First-principles data

| compound | space group | theory | g(E_F) [per eV per atom] |
|---|---|---|---|
| CeRh | Cmcm | DFT-r2SCAN | 1.53 |